According to PET-OMAD-S (machine-learned potential), cubic ZrO2 [Fm-3m] (at 16 GPa) has a lowest optical phonon at the zone centre (negative if imaginary) of 299.4 cm⁻¹.

According to SevenNet-0 (machine-learned potential), Mn2AuZn [P4/mmm] (remark: not the ground state) has a volume of 16 Å³/atom.

At the HSE06@PBE level, ordered AlP0.5As0.5 [R3m] (+1.5% equibiaxial strain in (0001)) shows a theoretical band gap of 2.1 eV.

According to HSEsol, Ge [P43212] (remark: doubtful: the step to a band edge, which was taken from another method's bands, may not hold here) has a theoretical smallest direct gap of 0.717 eV.

At the DFT (PBEsol) level, LiNbO2 [P63/mmc] (-1% biaxial strain in the (11-20) plane) shows a theoretical band gap of 1.6 eV.

According to DFT-LDA, a sheet of WMo3O12 (+2% biaxial strain in its plane) has a mean electron effective mass of 0.75 m_e.

According to DFT (PBE), BNbC2 [P3m1] has a density of states within about 0.2 eV of the Fermi level of 0.481 states/eV per atom.

According to PBEsol+D3(BJ), ordered In0.5Al0.5N [I-42d] (+2.4% equibiaxial strain in (001)) has a theoretical smallest direct gap of 1.258 eV. Experiment gives In0.5Al0.5N (alloy, wurtzite, P63mc) an optical gap of 2.56 eV (film, sputtered on sapphire, degenerate n-type 10^20-10^21 cm-3, Burstein-Moss shifted).